Simulation summary

compound, symmetry, case, functional, remark, result
fluorinated (110) surface of rutile SnO2 bearing 9.3 F atoms per nm², -, "reaction Sn* + 4 F* + 2 Hdmae(g) → Sn vacancy + SnF2(dmae)2(g) + 2 HF(g) (dmae = 2-dimethylaminoethoxide) at a top Sn atom (originally bonded to 5 O and 1 F), 1.29 nm² cell", ωB97M-V//r2SCAN+rVV10, r2SCAN+rVV10 missed its lab check on which materials etch; sensitive to the slab's thickness, overall reaction energy per atom removed 4.69 eV
gas-phase reaction CoCp2 + C6H5OH → Co(OC6H5)Cp + CpH, -, "second reactant: a molecular model of a phenolic hydroxyl; surface modeled: an oxidised carbon mask, or a resist", r2SCAN-D4//ωB97X-D3(BJ), not checked against measurements; a ground state's spin is unsure, reaction enthalpy at 298 K 110.0 kJ/mol
"surface reaction CH2C(CH)N* → CH2CN* + CH* on η2 CuAl(001) (Al/Cu termination, b < c < a setting)", -, -, harmonic transition-state theory on rev-vdW-DF2, this method missed its lab check on barriers; the surface itself rearranges, log10 of the forward rate constant in s⁻¹ (200 °C) -0.6; log10 of the forward rate constant in s⁻¹ (300 °C) 1.9; log10 of the forward rate constant in s⁻¹ (400 °C) 3.7
"Pt(MeCp)Me3 adsorbed on 4H-SiC(0001), with one H on each top Si atom", -, "coverage 1.02 per nm², intact", HSE06-D3//r2SCAN+rVV10, not checked against measurements, adsorption energy (negative if bound) -0.62 eV
amorphous In-Ga oxide (In:Ga = 2:1), -, "In atom (bonded to 5 O at 2.05 to 2.21 Å), defect-free, quenched sample 7", LAK on r2SCAN geometries, "such values missed their lab check, which had only other elements; a learned potential made the glass", quadrupole coupling C_Q of ¹¹⁵In 178 MHz
amorphous In-Ga-Zn oxide (In:Ga:Zn = 3:2:1), -, "O atom (bonded to 2 In, 1 Ga and 1 Zn; 3.76 Å from the defect) at interstitial H (charge -1; as a hydroxyl; nearest metals Ga at 2.4 Å, In at 2.7 Å, Ga at 2.8 Å, Ga at 3.0 Å and Ga at 3.0 Å)", LAK on r2SCAN geometries, "such values missed their lab check; a learned potential made the glass; metals trap two of the electrons, and in HSE06 such forms are almost never as stable as charge +1", quadrupole coupling C_Q of ¹⁷O 2.49 MHz
"a-SiO2, surface OH number density = 4.1 per nm²", -, "etch step (*O)3Si(OH) + HF(g) + NH3(g) → (*O)2SiF(OH) + *OH + NH3(g) (HF breaking the Si-O back bond, with NH3 as the proton's relay), at a site where one Si atom starts bonded to O at 1.59, O at 1.61, O at 1.64, O at 1.65 Å, 1.45 nm² cell", r2SCAN+rVV10, "this method missed its lab check on barriers; one patch of a glass that a learned potential made; one site of one small amorphous model; the surface is metastable, as it has a lower form", "activation barrier (from the adsorbed state) 0.82 eV; transition-state energy (relative to the separated reactants) -1.01 eV; reverse barrier (from the adsorbed products) 1.20 eV; overall barrier (largest rise from any state to a later one, desorption included) 0.88 eV"
perovskite CaTiO3 with 2 K for Ca and 1 O vacancy in 8 formula units, -, "lowest arrangement found, stress-free, space group Pm, pseudocubic axes a ≤ b ≤ c, single domain at 0 K and fixed strain", DFT (LDA), "the same calculation in r2SCAN+rVV10 missed its lab check; the perovskite cell's tilts and polarity may come from its cation order; the cell is polar, so this may be a frozen ferroelectric's response; r2SCAN+rVV10 overestimates undoped CaTiO3's permittivity", permittivity between fields of ±1 MV/cm (along a) 119; polarization induced by 1 MV/cm (along a) 10.47 μC/cm²; energy density stored at 1 MV/cm (along a) 4.65 J/cm³
F-43m AlSb containing 5.4×10²⁰ cm⁻³ of Te_Sb defects (3.12% of Sb sites), -, "periodic array of neutral dopants, at the undoped r2SCAN+rVV10 lattice, no spin-orbit coupling", DFT-r2SCAN, not checked against measurements, energy of the conduction valley at L relative to the band edge (undoped host) 0.229 eV; change on doping in the energy of the conduction valley at L relative to the band edge 0.004 eV; energy of the conduction valley at Γ relative to the band edge (undoped host) 0.626 eV; change on doping in the energy of the conduction valley at Γ relative to the band edge -0.024 eV
a-InGaO (In:Ga = 1:5), -, "Ga atom (bonded to 5 O; 2.59 Å from the defect) at interstitial H (charge -1; as a hydroxyl; nearest metals Ga at 2.5 Å, Ga at 2.5 Å, Ga at 2.6 Å, Ga at 2.6 Å and Ga at 3.0 Å)", DFT-r2SCAN, "such values missed their lab check; a learned potential made the glass; metals trap two of the electrons, and in HSE06 such forms are almost never as stable as charge +1", quadrupole coupling C_Q of ⁷¹Ga -16.6 MHz; field-gradient asymmetry η 0.44
a-InZnO (In:Zn = 5:1), -, "O atom (of a hydroxyl; neighbours In at 2.16 Å (which has 6 O), In at 2.25 Å (5 O); H at 0.981 Å; 0.98 Å from the defect) at interstitial H (charge +1; as a hydroxyl; nearest metals In at 2.6 Å, In at 2.6 Å, In at 2.6 Å, In at 2.8 Å and In at 3.4 Å), 1 eV broadening, energy scale calibrated to ZnO's measured peak", LAK with a full core hole on r2SCAN geometries, such values missed their lab check; a learned potential made the glass, onset of the O K-edge absorption (where the cross-section reaches 0.25 Mb) 533.00 eV; centroid of the O K-edge absorption (over 528 to 548 eV) 539.18 eV; peak energy of the O K-edge absorption (1st of 3 peaks) 535.2 eV; peak energy of the O K-edge absorption (2nd of 3 peaks) 538.9 eV; peak energy of the O K-edge absorption (3rd of 3 peaks) 545.4 eV
a-Ga2O3, -, "O atom (bonded to 3 Ga; 3.26 Å from the defect) at an O vacancy (charge +2; the missing O was bonded to 3 Ga; nearest metals Ga at 2.4 Å, Ga at 2.7 Å, Ga at 2.8 Å, Ga at 3.0 Å and Ga at 3.0 Å)", DFT-r2SCAN, such values missed their lab check; a learned potential made the glass, quadrupole coupling C_Q of ¹⁷O 3.88 MHz; field-gradient asymmetry η 0.18
Si2W, -, "step along [1-11] on the (110) surface, C11b structure, unreconstructed, one layer high, from the vicinal (4 3 -1) surface with terraces 13.7 Å wide, second lowest-energy edge termination in PBEsol at midway chemical potentials, whose least coordinated atom is Si with 5 neighbours, with 1 more Si atom per period than the crystal and its terraces would have", r2SCAN+rVV10 on rescaled PBEsol geometries, this method missed its lab check, "step formation energy per period (chemical potentials midway between the pure elements' limits) 582 meV; step formation energy per length (chemical potentials midway between the pure elements' limits) 129.0 meV/Å; step formation energy per period (W-rich, at pure W's chemical potential) 829 meV; step formation energy per period (Si-rich, at pure Si's chemical potential) 335 meV"
Ni2Si, "Pnma, #62", "Co2Si-type structure, axes b < a < c, in tension along [001], other stresses relaxed", DFT-PBEsol, the same calculation in r2SCAN missed its lab check, ideal tensile strength (first peak of the true stress) 14.4 GPa
Al2SiO5 film on the GaN(0001) substrate, -, Ga atom (bonded to 3 N at 1.91 to 1.93 Å and 1 S at 2.23 Å; bonded to the added S; 1.7 Å into the GaN from the interface at the N face (000-1) of GaN) at an N dangling bond (backed by three Ga) with S in place of the N (charge +1; spin moment 1 μB; 0.6 Å into the GaN from the interface at the N face (000-1) of GaN) in a stack, HSE06 ΔSCF, atoms' shifts narrowly missed their lab check; one small model of the interface; the mean of any spin-split line; its carriers may lie in a trap of the stack's own, core-level Ga 2p binding-energy shift (relative to the mean line inside the GaN without the defect) 0.43 eV
"bare tetragonal W2N(001), of the β-Mo2N type", -, "etch step *W + *NH2 + HF(g) → *W-F + NH3(g) (HF turning NH2 into NH3; once the site has reacted with 2 HF), 1.46 nm² cell", transition-state theory on r2SCAN+rVV10, "not checked against measurements; the products lie above the transition state; the surface is metastable, as it has a lower form", "log10 of the rate of crossing the barrier in s⁻¹ (from the gas at 1 Torr, per free site, 250 °C) 4.7; log10 of the rate of crossing the barrier in s⁻¹ (from the gas at 1 Torr, per free site, 600 °C) 4.0; log10 of the rate constant of crossing the barrier in s⁻¹ (from the adsorbed state, 25 °C) 1.6; log10 of the rate constant of crossing the barrier in s⁻¹ (from the adsorbed state, 250 °C) 6.7; log10 of the rate constant of crossing the barrier in s⁻¹ (from the adsorbed state, 600 °C) 9.4"
B4 OZn, -, "Pd-for-Zn substitution, charge +1, spin 3/2, about C3v symmetry, nucleus: O with 4 Zn at 1.96 to 1.97 Å, 5.0 Å from the atom with the most spin, mean of 3 alike", r2SCAN on HSE06 geometries, in a test radical the isotropic part was over 25% off the all-electron value, isotropic ¹⁷O hyperfine coupling a -0.96 MHz; axial ¹⁷O hyperfine coupling b (A∥ = a + 2b) -0.57 MHz
"rearranged, initially bare β-Si3N4(0001) with 0.7 N/nm² each replaced by 3 Br", -, 1.50 nm² cell, r2SCAN+rVV10, "a rebuilt layer, which a real surface needn't reach", highest occupied level of the slab's upper half (relative to vacuum) -6.51 eV; lowest unoccupied level of the slab's upper half (relative to vacuum) -3.38 eV
H-terminated Si0.5Ge0.5(100)-(2×1) (one H per dimer atom), -, "C atom (in C6H18AlN3; bonded to 3 H and N; C-N 1.49 Å; one of 2 alike) of reacted Al(NMe2)3 (inserted into a surface Ge-Si bond), coverage 0.82 per nm²", r2SCAN ΔSCF on r2SCAN+rVV10 geometries, "its lab check passed, but had no case like this; one random arrangement of the alloy; other products may be lower", "core-level C 1s binding energy (from the vacuum level of the adsorbate-free surface, calibrated to one measured line) 290.62 eV"
the gas-phase reaction W(CO)5(NMe3) → W(CO)4(NMe3) + CO, -, -, a collision-limit estimate on r2SCAN-D4//PBE0-D3(BJ), not checked against measurements, log10 of an upper bound on the high-pressure rate constant in s⁻¹ (200 °C) -2.0; log10 of an upper bound on the high-pressure rate constant in s⁻¹ (300 °C) 1.6; log10 of an upper bound on the high-pressure rate constant in s⁻¹ (400 °C) 4.0
"amorphous mixed oxide of indium, gallium and zinc in the atomic proportions 2:1:3", -, "Zn atom (bonded to 3 O and 1 H; to 4 O without the defect; 1.73 Å from the defect) at an O vacancy holding one H (charge -1; as H on metal; the missing O was bonded to 1 Ga and 3 Zn; nearest metals Ga at 1.8 Å, Zn at 1.9 Å, Zn at 2.5 Å, Zn at 2.9 Å and Zn at 3.3 Å)", LAK on r2SCAN geometries, "such values missed their lab check; a learned potential made the glass; it may ionize in a larger cell; metals trap two of the electrons, and in HSE06 such forms are almost never as stable as charge +1; the sign means little, as η is near 1", quadrupole coupling C_Q of ⁶⁷Zn -15.0 MHz
S2W, -, "recoiling W atom, 2H polytype, bonded to 6 S, 150-atom cell at 0 K, at r2SCAN+rVV10's lattice, kicked along [1 -0.71 -0.29 -0.73], 24° from pointing at a bonded neighbour, on a line that passes 1.0 Å from the S atom 2.2 Å ahead", r2SCAN molecular dynamics, -, greatest kinetic energy of any other atom (after a recoil of 6.91 eV) 1.4 eV; greatest kinetic energy of any other atom (after a recoil of 11.9 eV) 2.7 eV; greatest kinetic energy of any other atom (after a recoil of 17.2 eV) 3.9 eV; greatest kinetic energy of any other atom (after a recoil of 18.8 eV) 4.3 eV; greatest kinetic energy of any other atom (after a recoil of 20.6 eV) 4.8 eV
polar orthorhombic HfO2, "Pca2_1, #29", "Si-for-Hf substitution paired with a Ti-for-Hf substitution, charge +1, spin 1/2, about C1 symmetry, nucleus: Si with 6 O at 1.77 to 1.86 Å, part of the defect, 1.83 Å from the atom with the most spin", r2SCAN on HSE06 geometries, "a lower, rearranged state exists; the electron may be partly the host's own; the isotropic part lacks core polarization", isotropic ²⁹Si hyperfine coupling a 25.8 MHz; axial ²⁹Si hyperfine coupling b (A∥ = a + 2b) -0.22 MHz
monoclinic O2Zr, "P2_1/c, #14", "Ca-for-Zr substitution paired with a F-for-O substitution, charge 0, spin 1/2, on the O site with 3 Zr at a mean 2.09 Å, about C1 symmetry, nucleus: F with 2 Zr at 2.11 to 2.25 Å and 1 Ca at 2.23 Å, part of the defect, 2.95 Å from the atom with the most spin", DFT-HSE06, this charge is never the stable one, net spin on the atom (in its Voronoi cell) 0.000 electrons